Simulation summary

r²SCAN gives TcAlSi23O47 [P1] a mean atomic volume of 12.9 A^3/atom.